Calculated properties

VSc₃O₄Br₄ (Fmm2), at 3 GPa by rVV10 → volume 18.7 Å³ per atom
Co₂AgTa (P4/mmm) by OFR2 → volume 13.5 Å³ per atom
AlIn₂N₃ (P3m1), -1% uniaxial strain along [0001] by SevenNet-0+D3(BJ) (machine-learned potential) → volume 13.8 Å³ per atom
BaLa2Cu (P4mm) by WC → volume 32.0 Å³ per atom
Co₂ZrP₂ (P3̄m1), at 4.5 GPa by MACE-MPA-0 (machine-learned potential) → volume 13.7 Å³ per atom
InB₃Sb₂As₂ (Amm2) by r²SCAN → volume 19.5 Å³ per atom
CoPtCu10 (C2/m) by r²SCAN → volume 11.9 Å³ per atom
Zr₂Sc₈CdMg (I4/mmm) by r²SCAN → volume 23.7 Å³ per atom
In₇As₆Sb (R3m) by GFN1-xTB (tight binding) → volume 29.0 Å³ per atom
chalcopyrite SnMgAs₂ by HISS+SOC → volume 27.3 Å³ per atom
LaAgZn2 (R3m) by PBEsol → volume 21.1 Å³ per atom
RhCr (Pmma) by r²SCAN → volume 12.6 Å³ per atom
ScIn2AlN4 (Cmmm), at 6 GPa by MACE-MPA-0 (machine-learned potential) → volume 11.2 Å³ per atom
ZnRuZr (P6̄2m) by SCAN+rVV10 → volume 16.3 Å³ per atom
MgC2 (C2/m) by vdW-DF3-opt1 → volume 11.9 Å³ per atom
GaNa₂F₅ (P4/mmm) by PBEsol+D3(BJ) → volume 14.3 Å³ per atom
SnSr₃Se₄ (Pm3̄m) by LDA → volume 28.2 Å³ per atom
CdAgCuGeS₃Se (P1) by r²SCAN → volume 22.1 Å³ per atom
ordered In₀.₂₅Ga₀.₇₅As (Pmm2), -1% biaxial strain in the (010) plane by LDA → volume 23.2 Å³ per atom
GaInTe (P3m1), +1% uniaxial strain along [0001] by r2SCAN+SOC → volume 27.5 Å³ per atom
PdTi₅ (Cmmm), +2% uniaxial strain along [100] by MEAM (force field) → volume 16.8 Å³ per atom
TiTaSb (P4/nmm) by r2SCAN+D3(BJ)-ATM → volume 18.6 Å³ per atom
MgCaCs₂F₆ (Fm3̄m) by r²SCAN → volume 16.3 Å³ per atom
SnIn₂Rh₂ (P3̄m1), -1.5% biaxial strain in the (0001) plane by PBEsol → volume 18.5 Å³ per atom